DFT results

harmonic transition-state theory on RPBE//rev-vdW-DF2 gives adsorbed Si₂H₆ + adsorbed Cl → adsorbed SiH₃SiH₂ + adsorbed HCl on Si-terminated TaSi₂(101̄2) (remark: an adsorbate has partly split; a lower path, on which other bonds change too, may exist) a log₁₀(k_1/s⁻¹), forward step, per site with θ = 1 for each adsorbed reactant, T = 200 °C of -5.3, a log₁₀(k_1/s⁻¹), forward step, per site with θ = 1 for each adsorbed reactant, T = 300 °C of -1.8 and a log₁₀(k_1/s⁻¹), forward step, per site with θ = 1 for each adsorbed reactant, T = 400 °C of 0.7.
r²SCAN gives wurtzite AlN with Zn on 16.7% of the cation sites and Zr on 16.7% of the cation sites (stress-free, one quasi-random Al32Zn8Zr8N48 cell) a static dielectric constant perpendicular to c at fixed strain of 10.10 and a low-frequency dielectric constant for E ∥ c, clamped cell of 13.90.
r²SCAN on HSE06 geometries gives Hf on In's site next to interstitial O in InGaZnO4 [P2/m] (Ga and Zn ordered in rows, charge +2, spin 1/2, on the In site with 6 O at a mean 2.19 Å, about Cs symmetry, nucleus: O with 1 Zn at 2.00 Å and 3 In at 2.14 to 2.18 Å, 3.95 Å from the atom with the most spin, mean of 2 alike) a nuclear quadrupole coupling constant of ¹⁷O of 0.94 MHz and an integrated spin magnetization in the atom's Voronoi volume of 0.026 electrons.
one-shot HSE06 on r²SCAN+rVV10 orbitals and geometries gives a freestanding (100)-oriented antipolar Pbca Hf₀.₅Zr₀.₅O₂ thin film with a thickness of 6 cation layers (indexed on a 10.0 × 5.2 × 5.1 Å cell, Hf and Zr in alternate planes, at -1.5% biaxial strain, bare) (remark: not checked against measurements; the k-mesh can miss a band edge) a bulk-based electron affinity of the surface with the higher vacuum level of 3.05 eV and a depth of the bulk conduction band minimum below vacuum on the lower-vacuum-level side of 2.73 eV.